Computed values

With MS-PBEl, we obtain for Mg2Zr3Cu [P4/mmm] a calculated band gap of 0.00 eV.
With PBEsol, we obtain for Ti6Mn3TlSn2 [Cmmm] a D(E) averaged from about 0.4 eV below to about 0.4 eV above E_F of 0.819 states/eV per atom, a polycrystalline shear modulus in the Voigt-Reuss-Hill approximation of 41.05 GPa, an aggregate Young's modulus Y (VRH) of 111.2 GPa, a Poisson's ratio ν_H in the Hill approximation of 0.354, a polycrystalline P-wave velocity of 4.841 km s⁻¹ and an isotropic aggregate V_S of 2.300 km s⁻¹.
With PBEsol, we obtain for AuCuIn4 [P4/mmm] (-0.5% biaxial strain in the (110) plane) a D(E) averaged from about 0.2 eV below to about 0.2 eV above E_F of 0.335 states/eV per atom, an E(ε) − E(0) of 0.302 meV atom⁻¹ and an avg. in-plane stress (+ = tension) of -0.384 GPa.
With PET-OMAD-S (machine-learned potential), we obtain for CuNi2Al3 [P4/mmm] an elastic constant C44 of 103.3 GPa and a Poisson's ratio ν_H in the Hill approximation of 0.330.
With HSE06, we obtain for InGaAl3As5 [Imm2] a polycrystalline P-wave velocity of 5.333 km s⁻¹, an isotropic aggregate V_S of 3.049 km s⁻¹ and a Debye temperature from elastic wave velocities of 349.8 K.
With PBEsol, we obtain for Sn5S2Te3 [Cm] (+2% biaxial strain parallel to (001)) a wavenumber of the lowest-lying optical phonon at the Brillouin zone centre (negative if imaginary) of 13.65 cm^-1.
With HSE06, we obtain for HPbSeCl [C2/m] (+3% biaxial strain in the (001) plane, other dimensions held) a calculated E_g^dir of 2.533 eV.
With LDA, we obtain for Sn7Si9 [R3m] a D(E) averaged from about 0.4 eV below to about 0.4 eV above E_F of 0.157 states/eV per atom.